Formula  System  Functional  Remark  Bilayer binding energy [J/m^2]
GeBi₂SeTe₃  sheet, two monolayers stacked with a 180° twist, tellurium above selenium  rev-vdW-DF2  doubtful  0.328